Formula, Space group, System, Method, Calculated band gap [eV]
V2GeO, Cmmm, at 16 GPa, PBEsol, 0.00